DFT results

[PET-OMat-S (machine-learned potential)] Ga7Te10 (space group R32), Fe-for-Te substitution (Fe_Te) (site 1 of 5), 1 in every 20 substituted: substitution energy = 3.10 eV
[DFT-PBEsol] Ti2Pd3Ag (space group P4mm), Zn-for-Ag substitution (Zn_Ag), 1 in every 4 substituted: substitution energy = -0.63 eV
[DFT-PBEsol] CoPd2 (space group C2/m), (100) facet, 14.5 Å thick film: total magnetic moment per atom = 0.89 μB/atom
[DFT (LDA)] CoTe (space group P4/nmm), Au substituting for Co, 1 in 16: density of electronic states g(E) within roughly 0.4 eV on either side of the Fermi level = 0.985 states/eV per atom